Calculated properties

Si at the Σ13 (431)[-111] symmetric tilt grain boundary in bcc Mo, lowest-energy site, one solute atom per 1.01 nm² | r2SCAN | shortest Si-Mo distance from the solute: 2.47 Å | net atomic charge of the Si solute (Bader): -0.66 e | V_Voronoi of the Si solute: 15.0 Å^3